{"compound": "N(ads) on Ru(0001) precovered by 1,3-cyclohexadiene at 1.9 molecules per nm²", "system": "1.59 nm² cell, chd: 1,3-cyclohexadiene", "method": "optB88-vdW//rev-vdW-DF2", "remark": "the same calculation in rev-vdW-DF2 missed its lab check on clean surfaces; the clean surface's cell may differ in width", "ΔE_ads relative to the clean surface (positive = weaker adsorption) [eV]": 0.03}
{"compound": "wurtzite AlN", "space_group": "#186", "system": "complex of a substitutional O impurity at the N site and a substitutional Zn impurity at the Al site, spin-1/2 center with charge +1, near-Cs symmetry", "method": "r2SCAN on HSE06 geometries", "summed spin population Σρ(Al) [electrons]": 0.00, "summed spin population Σρ(N) [electrons]": 0.94, "summed spin population Σρ(O) [electrons]": 0.00, "summed spin population Σρ(Zn) [electrons]": 0.06}
{"compound": "Al3O3N in the amorphous state", "system": "one Kr atom, bottleneck of one cell, d(center–nearest atom) = 1.16 Å in the unperturbed host, guest–host d_min = 2.45 Å for Kr···Al", "method": "rev-vdW-DF2 on r2SCAN+rVV10 geometries", "remark": "not checked against measurements; a learned potential made the glass; bonds of the glass change; the gas only turns or shifts at the saddle; a lower path may be missing", "energy barrier for permeation from the gas phase to the highest saddle point on the most favourable path through the glass [eV]": 6.20, "diffusion energy barrier ΔE_diff (top of the easiest pathway through the glass, with the lowest-energy site as zero) [eV]": 4.35}
{"compound": "baddeleyite-type HfO2", "system": "complex of a substitutional Sr impurity at the Hf site and a H interstitial defect, charge 0, spin 1/2, about C1 symmetry, nucleus: Hf with 7 O at 2.02 to 2.44 Å, 2.03 Å from the atom with the most spin", "method": "HSE06", "remark": "this charge is never the stable one; the isotropic part lacks core polarization", "isotropic component of the ¹⁷⁷Hf hyperfine tensor [MHz]": -24.3, "axial part (A∥ − A_iso)/2 of the ¹⁷⁷Hf hyperfine tensor [MHz]": -0.92}
{"compound": "3C-SiC", "space_group": "#216", "system": "complex of C on the Si site and C on the Si site, 3C polytype, charge +1, Cs symmetry, local vibrational mode: the 3rd highest of 5, mostly of atoms other than the defect's C and C, in a phonon gap", "method": "r2SCAN", "remark": "its lab check passed, but had no case like this", "vibrational frequency in the harmonic approximation [cm⁻¹]": 699, "harmonic frequency with both ¹²C atoms of the defect replaced by ¹³C [cm⁻¹]": 698}
{"compound": "RuAl(110)-supported Pt_6 cluster (bare support)", "system": "lowest-energy flat-lying configuration", "method": "PBEsol", "d_min(Pt-Pt) in the cluster [angstrom]": 2.57, "shortest distance to a surface Al atom [angstrom]": 2.35, "net Bader charge of the cluster [e]": -3.67, "μ_spin(cluster), Hirshfeld [μB]": 0.0, "cluster adhesion energy referenced to the unrelaxed gas-phase cluster in its supported shape (positive means bound) [eV]": 18.72}
{"compound": "(V_N + F) near the interface of GaN(1-100) with overlying SiO2", "system": "in the GaN, 0.5 Å away from interface 1", "method": "HSE06", "remark": "one site in one model; not checked against measurements", "energy gained by moving F from an interstitial site 5.2 Å into GaN to the bound site, EF at the conduction-band edge of GaN [eV]": 2.92}
{"compound": "MoOCl4 adsorbed on Si-terminated Mo3Si(110) precovered with 5.2 I per nm²", "system": "1.35 nm² cell", "method": "rev-vdW-DF2", "remark": "this method missed its lab check on clean surfaces; it binds differently on the clean surface", "ΔE_ads relative to the clean surface (positive = weaker adsorption) [eV]": 1.22}